DFT results

## bilayer of PtSSe (S-Pt-Se from the bottom) on H-MoTe2 midway between AbA BcA and AbA CaB stacking, stacking sequence read from the bottom up, capital letters denote anions, lattice-matched by strain
rev-vdW-DF2 results
remark: not checked against measurements; sensitive to the choice of valence shells
energy relative to AbA BcA stacking: 40.74 meV per unit cell
interlayer spacing between the facing atomic planes: 3.174 Å